Computed values

[r2SCAN+rVV10] MgCaGeO4 olivine: r2SCAN-BTE κ_l ∥ a at room temperature = 5.66 W/mK, lattice contribution to the thermal conductivity along b at room temperature (Boltzmann transport, r2SCAN meta-GGA) = 8.09 W/mK, lattice thermal conductivity κ_L in the c direction at room temperature from the phonon BTE with the r2SCAN functional = 8.73 W/mK, r2SCAN BTE mean free path Λ_50 at 50% thermal conductivity accumulation at room temperature = 47.8 nm, average LTC at room temperature excluding isotope scattering, from r2SCAN Boltzmann transport calculations = 7.63 W/mK, four-phonon scattering fraction for heat-carrying modes at room temperature from the Boltzmann transport equation with r2SCAN = 3.1 %
[AMSET without the carriers' screening of phonons (r2SCAN's bands fitted to HSE06's, with spin-orbit coupling)] wurtzite-derived MgGeN2: Fröhlich scattering fraction for electrons in the impurity-free crystal at room temperature = 62 %, ratio of the maximum n-type power factor along the best axis to the worst-axis power factor at the same carrier concentration (AMSET, 300 K) = 1.1, maximum n-type power factor along the best axis at room temperature (AMSET) = 4.6 μW/(cm K²), σ (AMSET, n_e = 10¹⁹ cm⁻³, T = 300 K) = 240 S/cm, AMSET-calculated mobility at room temperature for an electron concentration of 10¹⁹ cm⁻³ = 150 cm²/(V s)
[r²SCAN] B-phase VO2(010) slab: E_vac − E_F = 4.97 eV; vs observed: VO2 (P21/c): work function 4.81 eV
[r2SCAN+rVV10] AlGe2Bi (Cc): shear modulus = 34 GPa, elastic modulus = 85 GPa
[r²SCAN] NbMoAl6 (P4/mmm): bulk modulus B = 142 GPa
[r²SCAN] MnAu intermetallic (P4/mmm, No. 123): mean atomic volume = 16.5 A^3/atom
[r²SCAN] reedmergnerite (NaSi3BO8): attenuation length at a wavelength of 30.4 nm from time-dependent DFT = 20.5 nm, attenuation length at a wavelength of 58.4 nm from time-dependent DFT = 7.4 nm, 30.4 nm reflectivity calculated with time-dependent DFT = 0.73 %, 58.4 nm reflectivity calculated with time-dependent DFT = 11.4 %
[r2SCANh, of the electrons alone, at long wavelengths] Ca2Ge2As3P (C2, No. 5): optical anisotropy Δn = 0.111, refractive index = 3.044
[r²SCAN] scandium hafnium silicide ScHf3Si4 (Pm, No. 6): volumetric mass density = 8.40 g cm⁻³, energy relative to competing phases = 13 meV per atom, atomization energy per atom = 6.10 eV per atom, density of states at the Fermi energy = 0.41 per eV per atom
[r²SCAN] Mg2ZnBN3 (P63/mmc): bulk modulus B = 119 GPa
[DD-r2SCANH with spin-orbit coupling] Sr2InTaO6 (I4/m): energy by which the lowest direct gap exceeds the band gap with the DD-r2SCANH functional = 0.02 eV
[r²SCAN] Mg3MnRh4 intermetallic (Im-3m, No. 229): mean atomic volume = 14.4 A^3/atom